Compound, Symmetry, System, Functional, Remark, Result
WMo₂Si₆(001) surface, No. 21, 6.6-Å-thick slab, PBEsol, -, surface energy 2.28 J/m2
CaZrSi2, Amm2, "(010) surface, 8.2 Å film", r²SCAN, -, density of states at the Fermi level 0.785 states/eV per atom
ordered Ta₀.₅Nb₀.₅Co₂, No. 216, "molybdenum replacing niobium (Mo_Nb), 1 in every 4 substituted", PET-OMat-S (machine-learned potential), -, substitution energy 0.50 eV
YGaAl₂N₄, No. 111, "neutral vacant yttrium site (Va_Y), supercell size: 32 atoms, reference: pure elements", PBEsol, -, formation energy 8.06 eV
HfSSe, No. 156, "two-dimensional crystal, 1 ML", PBE, doubtful: it includes the strain energy of another functional's geometry, formation energy -1.52 eV/atom
LuScPt2Bi2, R3m, -, PBE, -, lattice constant a 4.673 Å; lattice constant c 22.90 Å; density 11.82 g/cm³; mean distance to the nearest neighbour 2.833 Å; shortest distance between two atoms 2.810 Å
TaWMo2P4, Amm2, "neutral P vacancy (next to 3 Mo, 2 Ta and 1 W), 24-atom cell", PBEsol, -, mean outward shift of the defect site's first shell of neighbours 0.009 Å; largest shift of a host atom 0.060 Å
CaBi₂(001) surface, No. 63, 6.8-Å-thick slab, r²SCAN, -, work function 3.97 eV
HfZr, P-6m2, "(11-20) surface, 4.8 Å film", AM05, -, density of states within about 0.2 eV of the Fermi level 1.349 states/eV per atom
Al₂ZrO₅, No. 63, -, AM05+U, -, hole mass (harmonic mean over directions) 1.159 m_e
Ga₅AlAs₆, No. 21, -, PBE, -, calculated widest gap near the Fermi level 0.400 eV; calculated gap between filled and empty levels 0.400 eV
Fe₂PBr, No. 99, -, MACE-MPA-0 (machine-learned potential), doubtful: it includes the strain energy of another functional's geometry, formation energy -0.01 eV/atom